{"formula": "TiFeSi", "sg": "Pnma, no. 62", "case": "(0 1 0) surface plane, thickness t = 3.9 Å", "xc": "DFT-r2SCAN", "calculated bandgap [eV]": 0.0}
{"formula": "SrLaCuTe3", "sg": "Cmcm, no. 63", "xc": "DFT-HSE06", "calculated maximum gap around the Fermi energy [eV]": 1.397, "calculated energy gap between occupied and unoccupied states [eV]": 1.397}
{"formula": "Pd3Se4", "sg": "C2/m, no. 12", "xc": "DFT-r2SCAN", "cell volume per atom [Å³/atom]": 20}
{"formula": "Nb4W3", "sg": "R-3m, no. 166", "xc": "r2SCAN-L", "electronic density of states near the Fermi level (within about 0.4 eV) [states/eV per atom]": 0.886}
{"formula": "TiV5", "sg": "C2/m, no. 12", "case": "(1 1 0) surface plane, thickness t = 10.9 Å", "xc": "r2SCAN+rVV10", "electronic density of states near the Fermi level (within about 0.2 eV) [states/eV per atom]": 1.336}
{"formula": "CaAu3Zn3", "sg": "P6_3/m, no. 176", "case": "(0001) surface plane, thickness t = 8.4 Å", "xc": "DFT-PBEsol", "electronic density of states near the Fermi level (within about 0.2 eV) [states/eV per atom]": 0.389}
{"formula": "ordered Hf0.5Ti1.5CN", "sg": "R-3m, no. 166", "xc": "DFT-HSE06", "electronic density of states near the Fermi level (within about 0.4 eV) [states/eV per atom]": 0.254}
{"formula": "monoclinic germania", "case": "(0 0 1) surface plane, thickness t = 4.4 Å", "xc": "r2SCAN+rVV10", "electron affinity χ [eV]": 5.1}
{"formula": "LiZn2GaO4", "sg": "I-42m", "case": "neutral Li-on-Zn antisite, 32-atom cell", "xc": "r2SCAN+D3(BJ)", "remark": "doubtful", "total magnetization of the cell [μ_B]": 0.498, "largest local magnetic moment (spin contribution) [μ_B]": 0.063}
{"formula": "Ta2NbRu4Co5", "sg": "Pm", "case": "neutral Ru vacancy (next to 6 Co, 1 Nb, 2 Ru and 3 Ta), 24-atom cell, from the pure elements", "xc": "DFT-PBEsol", "defect formation enthalpy ΔHf [eV]": 2.2}
{"formula": "BaIrAlO6", "sg": "P312, no. 149", "case": "neutral Ba interstitial (Ba(i)), 54 atoms per supercell", "xc": "r2SCAN+D3(BJ)", "total magnetization of the cell [μ_B]": 13.91, "largest local magnetic moment (spin contribution) [μ_B]": 0.996}
{"formula": "Zr2Sn3S7Se3", "sg": "P1, no. 1", "case": "substitutional Nb impurity at the Zr site (Nb(Zr)) (next to 6 S), 1 in every 4 substituted", "xc": "rVV10", "remark": "doubtful: the moment doesn't fit the electron count, so bands are partly filled on this k-mesh", "total magnetization of the cell [μ_B]": 0.674, "largest local magnetic moment (spin contribution) [μ_B]": 0.192}